single gas-phase pair of neutral Si and Cr atoms, spin treatment: unrestricted, state: lowest found / scalar-relativistic r2SCAN / expectation value of S² at a separation of 0.45 Å 0.00 / expectation value of S² at a separation of 0.5 Å 0.00 / expectation value of S² at a separation of 0.6 Å 0.00 / expectation value of S² at a separation of 0.7 Å 1.11 / expectation value of S² at a separation of 0.8 Å 0.92 / expectation value of S² at a separation of 0.9 Å 2.01
LuOs3B2 (P6/mmm), r²SCAN geometry / r2SCAN+SOC + Boltzmann transport with a constant mean free path (remark: the same calculation in r2SCAN missed its lab check; the mean Hall coefficient's sign depends on the scattering that is assumed) / apparent charge-carrier density from the modulus of the mean Hall constant at 295 K 6.72 ×10²² cm⁻³ / μ_Hall/ℓ (T = 295 K, MFP ℓ in nm) 0.619 cm2/V·s
MoO2F2* → MoO2F* + F* on Mo(111) / harmonic transition-state theory on rev-vdW-DF2 (remark: this method missed its lab check on barriers; no saddle, as the path falls straight to the products) / log10 of the forward rate constant in s⁻¹ at 200 °C 10.2 / log10 of the forward rate constant in s⁻¹ at 300 °C 10.7 / log10 of the forward rate constant in s⁻¹ at 400 °C 11.0 / log₁₀(k_−1/s⁻¹), reverse step, per site with θ = 1 for each reacting adsorbate, T = 300 °C 6.8 / log10 of the fraction of gas-phase collisions with the surface that lead to reaction at 300 °C 0.0
wurtzite-structure AlN with 16.7% of its cation sites occupied by La, (0001) film, equibiaxial strain -3%, one SQS realization (Al40La8N48), lowest unconstrained path found for polarization switching in 48 f.u. / PBEsol (remark: not checked against measurements) / polarization switching barrier 52.1 meV per formula unit
reactant complex of the gas-phase reaction MoOF4 + cyclo[NHSiH2NHSiH2] → MoO(cyclo[NSiH2NHSiH2])F3 + HF, singlet; second reactant: a molecular model of a silazane ring of two Si; surface modeled: silicon nitride / ωB97X-D3(BJ) (remark: a structure keeps a stray imaginary mode) / entropy difference ΔS vs. free reactants (298 K, 1 bar) -169.4 J/(mol K)
O vacancy near the SiO2/GaN interface, polar faces of GaN, 1.2 Å into the amorphous SiO2 from interface 1, the Ga face, (0001), of GaN against SiO2, total charge +1, reaction: H in the O vacancy → the vacancy + H on a nearby anion / HISS + transition-state theory with a kT/h prefactor (remark: one path at one site in one model; the products have a lower arrangement; not checked against measurements) / zero-point-corrected log10 of the reverse reaction rate in s⁻¹ at 125 °C -4.7 / zero-point-corrected log10 of the reverse reaction rate in s⁻¹ at 400 °C 2.7
gaseous GeBrI, name: bromoiodogermylene / binary-encounter-Bethe (BEB) theory on Hartree-Fock orbitals with an ωB97M-V threshold (remark: not checked against measurements) / electron-impact ionization rate constant (Maxwellian EEDF, Te = 2 eV) 6.4e-16 m³/s / electron-impact ionization rate constant (Maxwellian EEDF, Te = 3 eV) 4.7e-15 m³/s / electron-impact ionization rate constant (Maxwellian EEDF, Te = 5 eV) 2.7e-14 m³/s / electron-impact ionization rate constant (Maxwellian EEDF, Te = 10 eV) 1.2e-13 m³/s
AgAuCd2 (Fm-3m), r2SCAN structure / PBEsol + Boltzmann transport with a constant mean free path (remark: the same calculation in r2SCAN missed its lab check; the lattice has imaginary phonons at 295 K in one or more functionals) / initial slope dρ_H/dB of the ordinary Hall resistivity at 295 K (negative if electron-like) 0.547 ×10⁻¹⁰ m³/C
Mo(NtBu)2(NMe2)2 adsorbed on amorphous HfO2 with 6.7 OH per nm², not dissociated, surface concentration 0.42E14 cm-2 / rev-vdW-DF2//r2SCAN+rVV10 (remark: not checked against measurements; one small patch, and a learned potential made the glass; at best metastable, as a reacted form is lower in r2SCAN+rVV10) / E_slab+ads − E_slab − E_ads,free -1.23 eV
OH/H-terminated Si(100)-(2×1) (one of each per dimer, all OH on the same side of the dimer row), band of the antisymmetric deformation of CH3 bonded to C (mixed with the scissor of CH2 bonded to C and N; antisymmetric deformation of CH3 bonded to N; 7 modes per cell) at the reacting site after the step O-H* + Hf(NEtMe)4 → O-Hf(NEtMe)3* + HNEtMe, computational cell 1.2 nm² in area / rev-vdW-DF2 (remark: the product may have lower forms) / intensity-weighted band centre (harmonic) 1431 1/cm
clean (0001) surface of ruthenium, band of the rock of CH3 bonded to O (mixed with the up-and-down vibration of H bonded to three Ru; 2 modes per cell) at the reacting site before the step OMe* + H* → MeOH (earlier: MeOH dissociates at a bond to H), computational cell 1.0 nm² in area / r2SCAN+rVV10 (remark: such values missed their lab check in r2SCAN+rVV10) / intensity-weighted band centre (harmonic) 1155 1/cm / vibrational wavenumber in the harmonic approximation with hydrogen exchanged for deuterium 901 1/cm
8-formula-unit perovskite SrTiO3 cell containing 2 N in place of O and 1 vacant O site, Pm-symmetry configuration, lowest in energy of those found, stress σ = 0, pseudocubic directions with c ≥ b ≥ a / PBEsol on r2SCAN+rVV10 geometries (remark: not checked against measurements) / a-axis Born effective charge averaged over the O atoms -3.33 e / mean Born charge of oxygen in the b direction -3.02 e / Born effective charge along c averaged over all O ions -3.15 e / a-axis Born effective charge averaged over the N atoms -2.00 e / mean Born charge of nitrogen in the b direction -4.09 e / Born effective charge along c averaged over all N ions -3.91 e
AuAl (P2_1/m), geometry optimized at the r²SCAN level, axis convention b < a < c / LAK + Boltzmann transport with a constant mean free path (remark: the same calculation in r2SCAN missed its lab check; so anisotropic that a polycrystal's value can lie far from the mean) / apparent charge-carrier density from the modulus of the mean Hall constant at 295 K 9.74 ×10²² cm⁻³ / μ_Hall/ℓ (T = 295 K, MFP ℓ in nm) 0.470 cm2/V·s
SiO2 (amorphous, OH coverage 4.1 nm⁻²), reaction O-H* + GaMe3 → O-GaMe2* + CH4 (first ligand exchange), simulation box cross-sectional area: 1.45 nm2 / r2SCAN+rVV10 (remark: this method missed its lab check on barriers; one patch of a glass that a learned potential made) / activation energy Ea measured from the adsorbed state 0.36 eV / ΔE‡ relative to separated reactants -0.45 eV / reverse energy barrier from the product state before desorption 1.35 eV / maximum rise in energy from any state to a later one on the full reaction and desorption profile 0.36 eV
adsorbed SiF4 on the Mo–Si-terminated t-MoSi2(110) surface (t = tetragonal) / detailed balance with unit sticking on rev-vdW-DF2 (remark: this method missed its lab check on binding energies) / log10(kd/s⁻¹) for desorption at 200 °C 12.5 / log10(kd/s⁻¹) for desorption at 300 °C 12.8 / log10(kd/s⁻¹) for desorption at 400 °C 13.0
non-crystalline In–Ga–Zn oxide with [In]:[Ga]:[Zn] = 1:2:1, In atom (bonded to 5 O at 2.05 to 2.29 Å), pristine, quenched model 4 / HSE06 on r2SCAN geometries (remark: such values missed their lab check, which had only other elements; a learned potential made the glass) / ¹¹⁵In quadrupolar coupling constant C_Q 124 MHz
AlCl3I adsorbed on the Al/Sc termination of Al3Sc(111) / rev-vdW-DF2 / Bader charge on the adsorbate (net) -0.79 e / adsorption-induced work function change at a coverage of one adsorbate per 1.16 nm² 0.73 eV / ω_max of the adsorbate (harmonic) 549 1/cm
gaseous InF3(C2H4), name: (ethylene)trifluoroindium / ωB97X-D3(BJ) / ZPE correction 1.597 eV
initially bare c-TaN(100), with 7.8 N per nm² each exchanged for 3 F, periodic surface cell, 0.77 nm² in area / r2SCAN+rVV10 (remark: a rebuilt layer, which a real surface needn't reach; r2SCAN+rVV10's magnetism here may be an artefact; the slab may be too thin; the starting surface has a lower form) / E_vac − EF 5.46 eV / work function change upon surface modification 2.34 eV
a free-standing (001) film of 6 cation layers cut from polar orthorhombic (Pca21) ZrO2, polar axis c, with 2 NH3 taken up on each face per 27 Å² cell, faces named by its polarization as cut / HSE06 on r2SCAN+rVV10 geometries (remark: not checked against measurements; the film left that phase as it relaxed, and what it became depends on the search; sensitive to the arrangement of H; the k-mesh can miss a band edge) / ionization potential of the positively poled surface 4.44 eV / ionization potential (IP) of the negative polar face 5.69 eV
ZnSe (F-43m), perfect dislocation of 60° character, Burgers vector 1/2⟨110⟩, line along ⟨110⟩, glide plane (111), core structure: glide set, with a 5/7 ring and a single period, dipole array with cores 20 Å apart / HSE06 on r2SCAN geometries (remark: the same calculation in r2SCAN missed its lab check; depends a little on where the elastic correction puts the line; the structures' cores lie at unlike spacings) / mean dislocation core energy difference from the lowest r2SCAN structure, averaged over Se and Zn cores 0.130 eV/Å
Cu (Fm-3m), Ni on Cu's site at the coherent twin boundary on (111) / PBEsol on r2SCAN geometries (remark: not checked against measurements) / segregation energy at the site closest to the fault plane (negative = bound) 0.021 eV / ΔE_seg (most favorable site near the fault, negative = segregation favored) -0.005 eV
N at the Σ11 (113)[1-10] symmetric tilt grain boundary of fcc Ir, most favorable interstitial site, 1 solute per 0.86 nm² of boundary / r²SCAN (remark: this method missed its lab check) / E_seg relative to an interstitial site in bulk Ir (negative if bound) -0.50 eV
electron-attachment-induced PF3 loss from gas-phase Ru(CO)2(PF3) giving Ru(CO)2⁻ / PBE0-D3(BJ)//ωB97X-D3(BJ) (remark: not checked against measurements) / thermochemical threshold at 0 K 0.27 eV
low-density a-InGaZnO4 (ρ = 5.53 g/cm³), Zn atom (bonded to 4 O; 2.35 Å from the defect) at interstitial H (charge -1; as a hydroxyl; nearest metals Ga at 2.3 Å, Zn at 2.4 Å, Zn at 2.7 Å, Ga at 2.8 Å and In at 2.9 Å) / r²SCAN (remark: such values missed their lab check; a learned potential made the glass; metals trap two of the electrons, and in HSE06 such forms are almost never as stable as charge +1) / ⁶⁷Zn quadrupolar coupling constant C_Q -11.3 MHz / EFG tensor asymmetry 0.80
Si3N4, N primary knock-on atom (PKA), β-Si3N4 structure, PKA off the threefold axes with 3 Si neighbors, 182-atom supercell, 0 K, recoil direction ~3° from [11-20] and 60° from the direction to a bonded neighbor, impact parameter 1.4 Å with the N atom 2.5 Å ahead, single trajectory, PKA energy 24.8 eV / RPBE on r2SCAN geometries (remark: not checked against measurements) / maximum potential energy along the trajectory relative to the perfect crystal 18.43 eV
bare CoSi2(111), ending in a Si-Co-Si trilayer / r2SCAN+rVV10 / E_vac − EF 5.4 eV
hydrogen-terminated germanium (100)-(2×1) with one hydrogen atom at each end of every dimer, band of the symmetric N-C stretch of CH3 bonded to N (mixed with the rock of CH3 bonded to N; 3 modes per cell) at the reacting site after the step Ge-H* + Hf(NMe2)4 → Ge-Hf(NMe2)3* + HNMe2, computational cell 1.3 nm² in area / PBEsol (remark: the product may have lower forms) / mean length of the bonds involved in the stretch 1.446 angstrom
Sr3Ti2O7 (Ruddlesden-Popper), (001) film at +1% biaxial strain, space group Fmm2, the ideal Ruddlesden-Popper cell's axes a ≤ b, single domain at 0 K and fixed strain / PBEsol (remark: the same calculation in r2SCAN+rVV10 missed its lab check; functionals disagree on whether it's polar; the cell is polar, so this may be a frozen ferroelectric's response; its symmetry isn't settled) / Tr(ε_static)/3 680 / out-of-plane static κ 27.0 / static εr (E ∥ a) 1010 / static relative permittivity along the b axis 1010 / zero-frequency relative permittivity for E ∥ c 27.0
the reaction CH3CHCHC(CH3)O* → CH3CCHC(CH3)O* + H* on Al/Rh-terminated RhAl(110) / rev-vdW-DF2 (remark: this method missed its lab check) / barrier height from the adsorbed reactant to the transition state 0.83 eV / energy of the activated complex relative to the reactant in the gas phase -0.91 eV
Ru/a-Ta2ON/Ru junction with an approximately 10 Å film of melt-quenched Ta2ON between hcp Ru(0001) slabs, arithmetic mean of 3 small samples, bottom-up order, close-packed directions of the two crystals parallel / r²SCAN (remark: this method missed its lab check; a learned potential made the glass) / unrelaxed work of separation at the weakest rigid cut 3.81 J m-2 / relaxed work of separation at the weakest rigid cut 2.27 J m-2
InP, Bi_In defect, 1 × 10²⁰ neutral defects per cubic centimeter / PBEsol (partly with r2SCAN force constants) + T-matrix and Boltzmann transport (remark: the same calculation in r2SCAN missed its lab check; from a small supercell, whose images affect the defect strongly) / phonon thermal conductivity at 300 K with the defect's mass mismatch but unchanged force constants 24.6 W/m-K / lattice thermal conductivity κL at 300 K including only the force-constant perturbation of the defect 19.4 W/m-K